Simulation summary

Within PET-OMat-S (machine-learned potential), HfSiC2 in P3m1 (remark: without LO-TO splitting) is found to have a highest Γ-point phonon frequency of 855 1/cm.

Within LDA, C1 Ge3 Si4 in P4̄3m is found to have a D(E) averaged from about 0.2 eV below to about 0.2 eV above EF of 0.062 states/eV per atom.

ordered In₀.₂₅Ga₀.₃₇₅Al₀.₃₇₅N in Pm (Pm order with 53% unlike pairs) was studied in PET-OMat-S (machine-learned potential), where its formation energy from the elements equals -0.7 eV atom⁻¹.

Ba2 O6 Sn1 Zr1 in Fm3̄m (on the lattice of Ba2TiSnO6) was studied in mBJ, where its electron band mass equals 1.28 mₑ.

Au2 Co1 Ge1 O4 in Pc was studied in PBE+U, where its lattice parameter a equals 5.978 Å, its unit-cell parameter b equals 6.362 Å, its c-axis length equals 8.811 Å and its β (conventional cell) equals 131.3 deg.

CuPt-ordered GaP₀.₅As₀.₅ was studied in HSEsol, where its calculated smallest direct gap equals 1.543 eV. As measured, GaP0.5As0.5 (alloy, F-43m) has a smallest direct gap of 2.04 eV (polycrystal, 1e+17 carriers per cm³, 300 K, electroreflectance).

ordered AlP₀.₅Sb₀.₅ in P4̄m2 was studied in PET-MAD-S 1.6 (machine-learned potential), where its formation energy from the elements equals -0.4 eV atom⁻¹.

Within PBE, Hf2 N4 Ru1 Ti1 in Pmmm is found to have an incompressibility of 272 GPa.